Relaxed structures from a DFT study of the Zn vacancy at the threading screw (c-type) dislocation in ZnO (P63mc)

They can include metastable forms and reference structures, such as a clean host or a free molecule. Learned potentials proposed many of the starting structures, and made any amorphous part.

The defect in the dipole's cell (O336Zn335), relaxed in r2SCAN:
671
Lattice="17.7143 -19.567 2.6031 20.9673 19.567 -2.603 0 0 10.4225" pbc="T T T"
O 27.647 12.103 -1.469
O 18.034 12.135 -1.411
O 16.453 14.917 -1.442
O 21.225 12.134 -1.263
O 24.444 12.116 -1.284
O 19.607 14.975 -1.171
Zn 14.758 10.268 -1.073
O 22.831 14.949 -1.099
Zn 16.399 7.5 -0.854
Zn 27.702 10.221 -0.889
Zn 16.373 13.04 -0.882
Zn 26.114 7.403 -0.75
Zn 18 10.27 -0.797
O 21.2 17.77 -0.842
Zn 19.616 7.456 -0.661
Zn 24.475 10.231 -0.702
Zn 21.228 10.254 -0.672
Zn 26.086 13.032 -0.691
Zn 19.598 13.071 -0.656
Zn 18.001 4.665 -0.571
Zn 22.864 7.441 -0.625
Zn 22.843 13.042 -0.591
Zn 17.959 15.872 -0.571
Zn 24.516 4.628 -0.505
Zn 21.248 4.66 -0.463
Zn 21.211 15.844 -0.411
Zn 19.641 1.885 -0.222
Zn 22.897 1.871 -0.207
O 35.599 1.878 -0.234
O 5.122 4.652 -0.105
O 32.19 1.845 0.026
Zn 24.474 -0.893 0.141
Zn 1.857 0.9 0.099
Zn 5.105 0.889 0.102
Zn 37.276 0.898 0.143
O 8.303 4.777 0.091
Zn 14.605 -0.886 0.197
Zn 27.734 -0.883 0.237
Zn 8.307 0.848 0.199
O 9.766 2.126 0.181
Zn 33.921 0.923 0.266
O 33.981 4.61 0.251
O 9.995 7.467 0.419
Zn 16.344 -3.664 0.53
Zn 6.725 3.668 0.506
O 11.453 -4.653 0.633
Zn 26.05 -3.669 0.551
O 11.65 4.654 0.608
O 11.6 10.275 0.559
O 30.998 -4.621 0.659
Zn 11.541 1.543 0.763
O 30.805 4.612 0.773
O 13.219 7.48 0.787
Zn 27.62 -6.541 0.925
Zn 29.183 -3.871 0.949
Zn 13.129 -3.594 0.871
Zn 30.877 -1.603 0.947
Zn 9.831 3.926 0.929
Zn 8.283 6.584 0.858
O 14.813 10.296 0.909
O 32.748 -1.918 1.023
Zn 32.464 3.521 1.002
O 29.245 7.425 0.952
O 8.275 -4.626 1.106
O 13.448 2.001 1.093
O 14.84 4.707 1.145
O 16.431 7.486 1.127
O 27.635 10.228 1.091
O 16.399 13.143 1.099
O 9.952 -1.719 1.213
O 27.665 4.579 1.229
Zn 11.544 6.536 1.219
O 26.049 7.415 1.23
O 18.02 10.305 1.184
Zn 11.56 -6.508 1.259
Zn 30.873 -6.489 1.311
O 19.618 7.453 1.32
O 21.224 10.274 1.309
O 24.438 10.258 1.279
O 19.613 13.113 1.326
O 26.037 13.08 1.292
Zn 9.949 -9.343 1.407
O 5.092 -4.626 1.416
O 29.325 1.684 1.402
O 18.002 4.621 1.411
Zn 30.921 6.469 1.387
O 22.836 7.441 1.357
Zn 13.143 9.355 1.379
O 22.826 13.083 1.389
O 17.991 15.934 1.41
Zn 9.968 -3.698 1.522
O 21.226 4.624 1.519
O 24.459 4.608 1.478
Zn 14.741 12.164 1.53
Zn 8.345 -6.525 1.632
O 6.702 -1.818 1.591
Zn 29.304 9.292 1.568
O 21.212 15.898 1.57
Zn 32.509 -3.767 1.673
O 3.481 -1.812 1.746
O 35.661 -1.748 1.672
O 16.361 1.778 1.675
O 26.075 1.798 1.681
Zn 29.343 3.667 1.703
Zn 13.152 3.836 1.661
Zn 14.759 6.6 1.657
Zn 16.367 9.368 1.702
O 19.601 1.813 1.761
O 22.846 1.811 1.777
Zn 27.707 6.481 1.754
Zn 26.067 9.29 1.827
Zn 27.662 12.068 1.768
Zn 17.958 12.17 1.829
Zn 16.299 14.994 1.804
Zn 17.976 6.532 1.91
Zn 19.589 9.34 1.896
Zn 22.832 9.325 1.941
Zn 24.447 12.113 1.947
Zn 6.75 -3.75 2.016
Zn 16.342 3.732 2.004
Zn 21.216 6.533 2.024
Zn 24.462 6.515 1.98
Zn 21.199 12.134 1.967
O 17.929 -0.988 2.096
O 21.207 -0.976 2.088
O 24.479 -0.98 2.128
O 1.858 0.982 2.083
O 5.127 0.982 2.091
O 37.258 1 2.126
Zn 26.106 3.731 2.104
Zn 19.56 14.943 2.064
Zn 22.818 14.911 2.131
Zn 3.495 -3.738 2.177
O 14.566 -1.046 2.234
O 27.744 -1.025 2.232
O 8.353 1.011 2.201
Zn 19.592 3.741 2.191
Zn 22.845 3.737 2.215
Zn 8.25 -0.926 2.288
Zn 33.972 -0.929 2.318
Zn 11.051 -0.643 2.273
Zn 14.639 0.962 2.296
O 33.87 1.078 2.284
O 19.578 -14.918 2.447
O 19.573 -3.752 2.374
O 22.831 -3.749 2.391
Zn 5.108 -0.96 2.447
Zn 30.397 0.552 2.411
Zn 27.624 0.927 2.414
Zn 21.183 17.697 2.388
O 16.307 -14.919 2.546
O 16.32 -3.755 2.51
O 26.084 -3.755 2.536
Zn 1.861 -0.951 2.49
Zn 37.282 -0.944 2.477
Zn 17.969 0.952 2.466
Zn 21.219 0.955 2.502
Zn 24.463 0.959 2.5
O 6.752 3.758 2.498
O 17.952 -12.137 2.643
O 21.204 -12.122 2.607
O 19.579 -9.329 2.646
O 17.956 -6.536 2.618
O 21.199 -6.527 2.56
O 24.424 -12.078 2.724
O 22.816 -9.307 2.675
O 24.452 -6.53 2.654
O 11.544 1.12 2.705
O 14.693 -12.145 2.838
O 16.336 -9.355 2.768
O 14.719 -6.58 2.829
Zn 19.572 -1.828 2.807
Zn 22.832 -1.824 2.826
O 30.908 -1.215 2.836
Zn 3.489 1.826 2.809
O 8.352 6.574 2.836
O 26.072 -9.33 2.857
O 27.679 -6.558 2.902
O 13.076 -3.801 2.861
O 29.281 -3.844 2.903
Zn 16.296 -1.807 2.862
Zn 26.07 -1.822 2.942
Zn 6.713 1.827 2.919
Zn 35.623 1.807 2.898
O 9.954 3.856 2.882
Zn 17.96 -15.885 3.021
Zn 21.201 -15.889 2.998
O 13.095 -9.334 3.038
O 32.408 3.703 3.001
O 9.995 9.331 3.016
Zn 17.971 -4.628 3.128
Zn 21.198 -4.622 3.068
Zn 5.098 4.633 3.116
Zn 14.722 -15.891 3.197
Zn 19.589 -13.087 3.191
Zn 22.809 -13.083 3.234
O 11.466 -12.136 3.161
Zn 19.591 -7.446 3.234
O 11.487 -6.518 3.241
Zn 24.426 -4.623 3.153
Zn 9.819 1.925 3.224
O 11.607 6.506 3.203
Zn 16.359 -13.093 3.304
Zn 17.986 -10.281 3.311
Zn 21.199 -10.263 3.27
Zn 22.804 -7.426 3.258
O 30.928 -6.471 3.291
Zn 14.773 -4.68 3.328
Zn 29.136 -1.938 3.349
Zn 24.401 -10.229 3.386
O 9.881 -9.328 3.386
Zn 16.386 -7.475 3.36
Zn 26.012 -7.452 3.437
Zn 27.589 -4.672 3.442
Zn 13.193 -1.937 3.42
Zn 34.106 4.617 3.436
Zn 8.256 4.688 3.395
O 30.849 6.477 3.369
O 13.212 9.311 3.361
Zn 14.758 -10.286 3.503
O 9.763 -3.843 3.493
O 14.814 12.141 3.509
Zn 13.13 -13.12 3.563
Zn 27.647 -10.228 3.638
O 8.248 -6.559 3.614
O 32.498 -3.558 3.636
Zn 32.489 1.852 3.594
O 13.148 3.594 3.632
O 14.795 6.473 3.633
Zn 9.93 7.46 3.636
O 29.245 9.286 3.55
Zn 13.163 -7.464 3.661
Zn 29.253 -7.412 3.743
O 29.172 3.733 3.672
O 27.628 6.495 3.738
O 16.409 9.31 3.681
O 27.625 12.092 3.749
Zn 11.551 -10.284 3.82
Zn 11.542 -4.631 3.829
O 26.026 9.295 3.809
Zn 11.546 10.282 3.791
O 17.991 12.161 3.809
O 16.358 15.026 3.782
Zn 30.831 -4.597 3.898
Zn 11.48 4.651 3.862
O 18.004 6.48 3.89
O 19.607 9.317 3.876
O 22.822 9.311 3.923
O 21.208 12.142 3.949
O 24.431 12.133 3.928
Zn 9.947 -7.47 4.031
O 6.674 -3.656 4.007
O 11.343 -1.38 3.983
O 16.38 3.656 3.983
Zn 30.918 4.607 3.975
O 21.216 6.495 4.004
O 24.428 6.48 3.963
Zn 13.128 7.46 4.033
O 19.58 14.979 4.048
O 26.038 3.66 4.091
Zn 14.751 10.279 4.138
O 22.821 14.958 4.114
O 3.46 -3.678 4.159
O 30.723 1.103 4.166
O 19.6 3.686 4.17
O 22.82 3.684 4.197
Zn 29.314 7.422 4.177
O 8.176 -0.796 4.269
O 34.014 -0.812 4.301
O 14.623 0.846 4.297
Zn 14.695 4.624 4.336
Zn 27.687 10.213 4.332
Zn 16.333 13.126 4.306
Zn 8.268 -4.771 4.386
Zn 9.553 -2.147 4.362
Zn 32.179 -1.702 4.446
O 5.053 -0.88 4.428
O 27.583 0.846 4.385
O 17.947 0.897 4.444
Zn 12.785 1.735 4.351
Zn 16.353 7.457 4.353
Zn 17.968 10.282 4.408
O 21.192 17.772 4.371
O 1.843 -0.89 4.47
O 37.286 -0.88 4.456
O 21.199 0.902 4.483
O 24.423 0.893 4.481
Zn 27.669 4.698 4.504
Zn 26.068 7.447 4.472
Zn 19.584 7.462 4.547
Zn 21.207 10.261 4.541
Zn 24.452 10.252 4.514
Zn 26.076 13.045 4.523
Zn 5.094 -4.661 4.641
Zn 29.089 2.063 4.632
Zn 17.946 4.654 4.642
Zn 22.833 7.456 4.589
Zn 19.577 13.072 4.557
Zn 22.827 13.051 4.623
Zn 17.926 15.879 4.644
Zn 21.205 4.668 4.748
Zn 24.452 4.656 4.707
O 19.596 -1.872 4.79
O 22.851 -1.871 4.808
Zn 35.601 -1.845 4.846
O 3.524 1.876 4.791
Zn 16.251 1.865 4.805
Zn 21.194 15.845 4.8
Zn 6.669 -1.876 4.911
O 16.352 -1.874 4.852
O 26.124 -1.857 4.923
O 6.817 1.865 4.905
O 35.706 1.893 4.885
O 17.952 -15.809 5.002
O 21.211 -15.816 4.98
O 21.218 -4.647 5.049
Zn 3.459 -1.882 4.984
Zn 19.563 1.885 4.982
Zn 22.815 1.887 5.016
Zn 26.037 1.886 4.982
O 17.963 -4.653 5.109
O 24.484 -4.642 5.135
O 5.154 4.647 5.1
O 14.692 -15.809 5.174
O 19.593 -13.037 5.17
O 22.835 -13.027 5.216
O 21.215 -10.235 5.25
O 19.593 -7.445 5.214
O 22.842 -7.428 5.238
O 29.371 -1.877 5.246
O 10.14 1.892 5.155
O 16.338 -13.043 5.283
O 17.979 -10.262 5.29
O 16.374 -7.498 5.339
O 14.786 -4.777 5.309
Zn 17.98 -0.884 5.317
Zn 21.219 -0.893 5.316
Zn 1.892 0.901 5.31
Zn 5.15 0.892 5.319
Zn 37.337 0.894 5.34
Zn 17.944 -17.737 5.425
O 24.454 -10.219 5.364
O 26.089 -7.445 5.416
O 27.728 -4.656 5.412
O 13.324 -2.124 5.397
Zn 24.467 -0.888 5.356
Zn 14.779 -0.842 5.412
Zn 8.492 0.89 5.404
O 8.411 4.66 5.366
O 34.073 4.687 5.42
O 13.093 -13.048 5.543
O 14.721 -10.259 5.484
Zn 27.756 -0.85 5.484
Zn 34.179 0.848 5.473
O 13.095 -7.469 5.646
Zn 19.596 -3.676 5.606
Zn 22.834 -3.677 5.621
O 32.577 1.935 5.582
O 10.01 7.461 5.618
Zn 19.587 -14.943 5.677
O 29.342 -7.433 5.725
Zn 16.362 -3.664 5.721
Zn 6.747 3.667 5.736
Zn 16.352 -14.954 5.784
Zn 21.202 -12.118 5.839
O 11.49 -10.276 5.803
Zn 17.987 -6.487 5.844
Zn 21.207 -6.478 5.793
O 11.441 -4.652 5.829
Zn 26.069 -3.649 5.773
O 11.64 4.654 5.836
O 11.603 10.276 5.773
Zn 17.986 -12.144 5.875
Zn 19.595 -9.303 5.878
Zn 22.809 -9.283 5.912
Zn 24.44 -6.471 5.888
O 30.967 -4.604 5.874
Zn 24.4 -12.091 5.971
Zn 16.389 -9.349 6.002
O 9.873 -7.475 6.016
Zn 11.55 -1.541 5.978
O 30.816 4.628 5.959
O 13.208 7.464 6.011
Zn 14.762 -12.144 6.059
Zn 26.039 -9.298 6.091
Zn 14.806 -6.583 6.079
Zn 27.659 -6.485 6.134
Zn 13.26 -3.923 6.147
Zn 29.274 -3.592 6.115
Zn 9.963 3.596 6.076
Zn 8.339 6.505 6.053
O 14.811 10.291 6.119
Zn 31.032 0.775 6.164
Zn 32.563 3.75 6.246
O 29.245 7.441 6.16
Zn 13.16 -9.339 6.267
O 9.643 -1.997 6.307
O 14.818 4.627 6.311
O 16.415 7.463 6.332
O 27.649 10.265 6.312
O 16.41 13.13 6.292
Zn 11.559 -12.15 6.402
Zn 11.549 -6.532 6.444
O 8.25 -4.702 6.364
O 32.376 -1.569 6.419
O 13.139 1.72 6.424
O 18.017 10.293 6.388
Zn 30.862 -6.446 6.529
O 27.701 4.592 6.484
Zn 11.531 6.51 6.455
O 26.06 7.427 6.454
O 19.621 7.453 6.529
O 21.228 10.276 6.522
O 24.445 10.265 6.494
O 19.616 13.115 6.538
O 26.052 13.094 6.504
Zn 9.951 -9.347 6.617
O 5.085 -4.612 6.623
O 29.3 1.778 6.559
O 18.003 4.629 6.628
Zn 30.919 6.489 6.59
O 22.845 7.44 6.57
Zn 13.146 9.343 6.588
O 22.835 13.086 6.602
O 18 15.962 6.633
Zn 32.39 -3.509 6.747
Zn 13.124 3.7 6.728
O 21.237 4.625 6.731
O 24.476 4.603 6.69
Zn 14.747 12.161 6.727
O 35.653 -1.756 6.84
O 16.39 1.822 6.804
Zn 14.747 6.528 6.83
Zn 29.31 9.308 6.781
O 21.226 15.9 6.779
Zn 8.331 -6.593 6.881
Zn 9.938 -3.831 6.879
O 6.727 -1.772 6.886
Zn 16.363 9.348 6.902
O 3.482 -1.804 6.967
O 19.613 1.819 6.966
O 22.869 1.81 6.999
O 26.143 1.769 6.959
Zn 29.399 3.688 6.991
Zn 27.718 6.503 6.991
Zn 26.081 9.312 7.043
Zn 27.702 12.123 6.975
Zn 17.964 12.156 7.03
Zn 16.336 14.962 6.997
Zn 17.975 6.541 7.119
Zn 19.592 9.341 7.104
Zn 6.745 -3.726 7.218
Zn 16.342 3.755 7.225
Zn 21.22 6.535 7.234
Zn 24.471 6.514 7.195
Zn 22.838 9.327 7.153
Zn 21.205 12.138 7.178
Zn 24.463 12.124 7.157
O 17.962 -0.976 7.307
O 21.225 -0.972 7.301
O 24.494 -0.983 7.341
O 1.89 0.983 7.294
O 5.163 0.994 7.304
O 37.317 0.999 7.326
Zn 26.125 3.718 7.316
Zn 19.57 14.949 7.269
Zn 22.837 14.917 7.34
O 17.979 -17.683 7.406
Zn 3.489 -3.733 7.396
O 14.736 -1.007 7.415
Zn 33.971 -0.911 7.42
O 8.528 1.05 7.441
Zn 19.6 3.747 7.397
Zn 22.858 3.738 7.433
Zn 8.447 -0.957 7.506
O 27.798 -1.003 7.491
Zn 12.04 0.644 7.485
Zn 14.841 0.931 7.5
O 34.126 1.041 7.473
O 19.59 -3.747 7.589
O 22.844 -3.749 7.603
Zn 27.851 0.977 7.642
Zn 21.218 17.701 7.594
O 19.599 -14.917 7.658
O 16.337 -3.754 7.713
Zn 1.855 -0.949 7.702
Zn 5.115 -0.947 7.673
Zn 37.261 -0.944 7.679
Zn 17.983 0.966 7.663
Zn 21.232 0.959 7.713
Zn 24.504 0.956 7.717
O 6.769 3.758 7.717
O 16.332 -14.918 7.765
O 21.223 -12.127 7.819
O 17.967 -6.539 7.826
O 21.212 -6.532 7.773
O 26.096 -3.739 7.754
O 17.968 -12.135 7.855
O 24.468 -12.116 7.947
O 19.591 -9.332 7.858
O 22.836 -9.32 7.89
O 24.463 -6.527 7.868
O 11.546 -1.117 7.922
O 14.722 -12.115 8.041
O 16.35 -9.347 7.982
Zn 19.597 -1.823 8.025
Zn 22.849 -1.825 8.038
Zn 3.521 1.832 8.017
O 8.368 6.58 8.03
O 26.085 -9.322 8.069
O 14.74 -6.57 8.057
O 27.705 -6.522 8.111
O 13.137 -3.852 8.101
O 29.357 -3.695 8.11
Zn 16.375 -1.822 8.134
Zn 26.112 -1.801 8.132
Zn 6.796 1.81 8.07
O 10.016 3.803 8.065
Zn 17.982 -15.886 8.235
Zn 21.224 -15.886 8.208
O 13.101 -9.325 8.248
Zn 35.745 1.812 8.203
O 32.451 3.707 8.21
Zn 17.99 -4.632 8.329
Zn 21.213 -4.626 8.279
O 30.919 0.599 8.283
Zn 5.116 4.625 8.337
Zn 14.748 -15.909 8.407
Zn 19.604 -13.087 8.404
Zn 22.828 -13.088 8.45
O 11.482 -12.124 8.385
Zn 19.601 -7.449 8.445
O 11.486 -6.502 8.428
Zn 24.446 -4.618 8.364
Zn 13.271 -1.921 8.442
O 11.606 6.518 8.438
Zn 16.371 -13.09 8.51
Zn 17.996 -10.282 8.526
Zn 21.211 -10.267 8.481
Zn 22.821 -7.435 8.468
O 30.926 -6.454 8.516
Zn 29.332 -1.773 8.462
Zn 32.619 1.772 8.517
Zn 8.317 4.68 8.532
Zn 24.428 -10.252 8.591
O 9.884 -9.305 8.599
Zn 16.405 -7.475 8.587
Zn 26.04 -7.434 8.635
Zn 14.835 -4.684 8.613
Zn 27.669 -4.608 8.577
Zn 9.899 1.94 8.628
O 30.854 6.441 8.574
O 13.212 9.324 8.569
Zn 14.77 -10.266 8.719
O 13.332 3.845 8.699
Zn 34.141 4.6 8.692
O 14.83 12.127 8.71
Zn 13.171 -13.068 8.788
Zn 27.652 -10.24 8.847
O 9.943 -3.591 8.849
O 32.543 -3.597 8.755
O 14.847 6.559 8.812
O 29.253 9.267 8.761
Zn 13.164 -7.454 8.863
O 8.298 -6.468 8.857
Zn 9.928 7.461 8.857
O 16.431 9.336 8.883
Zn 11.553 -10.266 9.035
Zn 29.257 -7.41 8.953
O 30.961 -0.734 8.964
O 29.339 3.499 8.977
Zn 11.551 4.632 9.032
O 27.677 6.407 8.97
O 26.051 9.266 9.022
Zn 11.541 10.275 9
Zn 11.611 -4.645 9.082
Zn 30.86 -4.573 9.082
O 18.028 6.488 9.102
O 19.631 9.306 9.085
O 22.84 9.298 9.133
O 6.71 -3.651 9.197
O 11.75 1.386 9.193
O 16.422 3.659 9.216
Zn 30.987 4.585 9.219
O 21.241 6.486 9.214
O 24.456 6.458 9.173
Zn 13.145 7.469 9.225
Zn 9.965 -7.45 9.263
O 26.096 3.629 9.293
O 3.487 -3.678 9.375
O 19.64 3.683 9.378
O 22.864 3.676 9.411
Zn 29.331 7.403 9.397
Zn 32.654 -1.815 9.463
O 8.464 -0.84 9.508
O 34.201 -0.701 9.469
O 14.921 0.8 9.482
Zn 8.393 -4.618 9.555
Zn 10.298 -1.731 9.563
O 27.878 0.836 9.635
O 18.046 0.886 9.644
Zn 13.541 2.15 9.572
Zn 14.826 4.774 9.59
O 1.883 -0.893 9.683
O 5.14 -0.891 9.652
O 37.335 -0.863 9.661
O 21.265 0.898 9.693
O 24.528 0.889 9.697
Zn 27.797 4.557 9.672
Zn 29.717 1.709 9.814
Zn 5.139 -4.643 9.853
Zn 6.834 -1.858 10.015
O 19.578 -1.869 10.008
O 22.854 -1.869 10.022
O 3.486 1.875 10
O 16.281 -1.862 10.12
O 26.127 -1.875 10.123
Zn 35.67 -1.817 10.105
Zn 26.222 1.832 10.11
O 6.735 1.878 10.059
Zn 16.427 1.88 10.123
O 17.971 -15.808 10.216
O 21.225 -15.81 10.189
Zn 3.517 -1.875 10.184
O 17.935 -4.647 10.314
O 21.203 -4.645 10.26
O 24.462 -4.649 10.347
O 14.719 -15.816 10.392
O 19.591 -13.029 10.383
O 22.835 -13.034 10.429
O 19.576 -7.438 10.425
O 22.827 -7.432 10.447
O 12.959 -1.889 10.373
O 16.341 -13.031 10.491
O 17.964 -10.244 10.504
O 21.207 -10.235 10.461
O 29.3 -2.08 10.501
Zn 17.947 -0.888 10.533
Zn 21.213 -0.897 10.527
Zn 17.985 -17.736 10.643
O 24.443 -10.229 10.568
O 16.333 -7.456 10.564
O 26.06 -7.47 10.615
O 14.681 -4.66 10.584
O 27.662 -4.731 10.561
O 14.714 -10.255 10.699
O 13.105 -13.067 10.769
O 27.705 -10.237 10.83
O 13.08 -7.463 10.844
Zn 19.578 -3.678 10.816
Zn 22.819 -3.677 10.832
Zn 19.603 -14.936 10.888
O 29.332 -7.435 10.938
Zn 16.374 -14.939 10.985
Zn 21.205 -12.118 11.05
O 11.488 -10.28 11.014
Zn 21.196 -6.477 11.003
Zn 17.985 -12.128 11.085
Zn 19.59 -9.299 11.089
Zn 22.805 -9.287 11.118
Zn 17.972 -6.48 11.061
Zn 24.425 -6.479 11.095
Zn 24.409 -12.105 11.167
Zn 16.372 -9.319 11.213
O 9.884 -7.466 11.241
Zn 14.767 -12.138 11.28
Zn 26.025 -9.318 11.299
Zn 14.751 -6.504 11.275
Zn 13.154 -9.326 11.479
Zn 11.558 -12.157 11.603
O 17.934 -17.688 12.627
